At the TASK level, a Se vacancy plus one F atom near the interface of amorphous Al2O3 on monolayer WSe2 (d = 1.6 Å from interface 1 into ML WSe2) (remark: one site in one model; includes a wider rearrangement of the stack; the same calculation in HSE06 missed its lab check) shows an energy separation from the monolayer WSe2 VBM up to the (+1/-1) transition level of 0.18 eV and an energy separation from the monolayer WSe2 VBM up to the (-1/-2) transition level of 1.48 eV.